Simulation summary

At the PBEsol on r²SCAN+rVV10 geometries level, vanadium-doped TiO₂ (anatase) with titanium vacancies (Ti sites per 16 f.u.: 4 substituted, 1 empty) (lowest-energy config. found, stress σ = 0, s.g. C2, ideal anatase axes a ≤ b) (remark: not checked against measurements) shows an average Born effective charge of Ti along the a axis of 6.44 e, a mean Born effective charge Z*bb of Ti of 6.44 e, a mean titanium Born dynamical charge along c of 5.74 e, an average Born effective charge of V along the a axis of 6.19 e, a mean Born effective charge Z*bb of V of 6.19 e and a mean vanadium Born dynamical charge along c of 5.31 e.
According to PBEsol on r²SCAN+rVV10 geometries, (Ba, Zr) co-substituted perovskite SrTiO₃ (1 Ba on Sr sites and 1 Zr on Ti sites per 8 formula units) (one quasi-random cell, stress-free, space group R3, pseudocubic axes a ≤ b ≤ c) (remark: not checked against measurements) has an average Born effective charge of Ti along the a axis of 6.58 e, a mean Born effective charge Z*bb of Ti of 6.58 e, a mean titanium Born dynamical charge along c of 6.58 e, an average Born effective charge of Zr along the a axis of 6.61 e, a mean Born effective charge Z*bb of Zr of 6.61 e and a mean zirconium Born dynamical charge along c of 6.61 e.
At the PBEsol on r²SCAN+rVV10 geometries level, a perovskite BaTiO₃/CaTiO₃ (111) superlattice (alternating 3 and 1 cation layers, stress-free, space group P1, pseudocubic axes with a ≤ b ≤ c) (remark: not checked against measurements) shows an average Born effective charge of Ti along the a axis of 6.83 e, a mean Born effective charge Z*bb of Ti of 6.77 e, a mean titanium Born dynamical charge along c of 5.50 e, an average Born effective charge of O along the a axis of -3.17 e, a mean Born effective charge Z*bb of O of -3.15 e and a mean oxygen Born dynamical charge along c of -2.76 e.